Simulation summary

According to r²SCAN, YScN2 (R-3m) has a formation energy of -2.03 eV per atom.
According to r²SCAN, Mn3FeB4 (Pc) (remark: doubtful: it includes the strain energy of another functional's geometry) has a formation energy of -0.41 eV per atom.
According to DFT-LDA, full-Heusler ZrNi2Sn (remark: doubtful: it includes the strain energy of another functional's geometry) has a formation energy of -0.56 eV per atom.
At the HSE level, the (010) surface of In4GaAs2Sb3 (Imm2) (8.9 Å film) shows a valence band maximum below the vacuum level of 4.90 eV.
According to WC, a (001) film of Ba4PbAt4 (about 11 Å thick (on the ordered crystal's own axes), with Cl for the outermost At) has an E_vac − E_CBM of 2.06 eV.
According to r²SCAN, orthorhombic Ag4Cd2SnPbTe8 (#38) has a mixing energy relative to Ag2CdSnTe4 and Ag2CdPbTe4 in the I-42m structure of 1.003 meV atom⁻¹.
At the AM05 level, a substitutional gallium impurity at the germanium site in hexagonal Nb2BGe (#194) (on 1 of 8 sublattice sites) shows a near-Fermi-level density of states (DOS, window half-width ≈ 0.4 eV) of 0.444 states/eV per atom.
At the GGA-PBEsol level, a (110)-oriented tetragonal Y3AgZn2 surface (#123) (10.0-Å-thick slab) shows a near-Fermi-level density of states (DOS, window half-width ≈ 0.2 eV) of 1.009 states/eV per atom.
According to optB86b-vdW, a (110)-oriented cubic Cr2FeAl surface (#216) (4.0-Å-thick slab) (remark: doubtful: it includes the strain energy of another functional's geometry) has a surface formation energy of 2.41 J m-2.
At the GGA-PBEsol level, orthorhombic Ti13Si3 (#25) shows a near-Fermi-level density of states (DOS, window half-width ≈ 0.4 eV) of 1.052 states/eV per atom.
At the HSE level, a (110)-oriented tetragonal HfZr4Zn surface (#123) (8.9-Å-thick slab) shows a calculated VBM–CBM gap of 0.00 eV.
At the HSE level, monoclinic Ag5Al6 (#12) shows a near-Fermi-level density of states (DOS, window half-width ≈ 0.4 eV) of 0.249 states/eV per atom.
According to r²SCAN+SOC, a substitutional silicon impurity at the molybdenum site in monoclinic MoAs2 (#12) (on 1 of 12 sublattice sites) has a near-Fermi-level density of states (DOS, window half-width ≈ 0.4 eV) of 0.386 states/eV per atom.
According to DFT-LDA, Cd substituting for Ti in Ti2WMoSe8 (Imm2) (1 in 4) has a near-Fermi-level density of states (DOS, window half-width ≈ 0.4 eV) of 0.305 states/eV per atom.
According to MACE-MPA-0 (machine-learned potential), the (001) surface of CrIr4 (I4/m) (3.8 Å film) has a surface formation energy of 2.53 J m-2.
According to GGA-PBEsol, the (110) surface of Zr2RuPd (P4/mmm) (9.1 Å film) has a work function of 4.04 eV.
According to r²SCAN, a (110)-oriented orthorhombic Sr2OTe surface (#63) (12.2-Å-thick slab) has a calculated lowest direct band-gap energy E_dir of 2.208 eV.
According to r²SCAN, a neutral O interstitial in Co3NiAl4 (P4/mmm) (32-atom cell) has a near-Fermi-level density of states (DOS, window half-width ≈ 0.4 eV) of 0.360 states/eV per atom, a near-EF spin polarization of 12.81 %, a cell spin magnetic moment of 4.026 μ_B and a max. atomic spin moment ms of 0.720 μ_B.
At the OFR2 level, a substitutional platinum impurity at the niobium site in A15 Nb3Au (on 1 of 24 sublattice sites) shows a near-Fermi-level density of states (DOS, window half-width ≈ 0.4 eV) of 1.061 states/eV per atom.
According to GGA-PBEsol, a (110)-oriented tetragonal NbPd2 surface (#139) (11.8-Å-thick slab) has a work function of 4.81 eV.
According to GGA-PBEsol, a neutral aluminum vacancy (site 1 of 2) in triclinic InGa5Al2Sb8 (#1) (32-atom cell, μi = μi(pure element)) (remark: doubtful) has a formation energy E_f of 1.65 eV.
At the GGA-PBEsol level, a neutral platinum interstitial in rhombohedral Ba6IrPtAu2 (#146) (30-atom cell, μi = μi(pure element)) shows a formation energy E_f of -0.93 eV.
According to r²SCAN, rhombohedral La4InGa2 (#166) has a near-Fermi-level density of states (DOS, window half-width ≈ 0.2 eV) of 0.991 states/eV per atom.
According to GGA-PBEsol, a neutral Mg vacancy in MgCd3Te4 (Pm) (32-atom cell) has a calculated maximum gap around the Fermi energy of 1.012 eV and a calculated occupied-unoccupied gap of 0.000 eV.